When Mg2HgZn2O5 (space group R3m) is calculated with HSEsol+SOC, the calculated Eg (direct) is 1.218 eV and the hole eff. mass (directional harmonic avg.) is 1.172 m_0.

When GaBNAs (space group P-6m2) (-0.5% isotropic strain within the (0001) plane) is calculated with HSE06+D3(BJ), the calculated Eg (direct) is 0.612 eV.

We ran HSE06 on Fr6O2IBr (space group P-6m2) and found that its calculated Eg (direct) is 2.403 eV.

When NaCl-type baria is calculated with LDA, the calculated Eg (direct) is 1.732 eV. Experiment gives it a smallest direct gap of 3.98 eV (NaCl type, single crystal, 2 K, direct gap at X point).